DFT results

| Compound | Case | Theory | Remark | ¹⁷O quadrupole coupling C_Q (eQV_zz/h) [MHz] |
|---|---|---|---|---|
| a-InGaZnO4 model prepared by cooling at 270 K/ps | O atom (bonded to 3 Ga; 3.38 Å from the defect) at an O vacancy (charge 0; the missing O was bonded to 1 In, 1 Ga and 2 Zn; nearest metals Zn at 1.8 Å, Ga at 1.9 Å, In at 2.0 Å, Zn at 2.5 Å and Zn at 3.7 Å) | LAK on r2SCAN geometries | such values missed their lab check; a learned potential made the glass | 4.34 |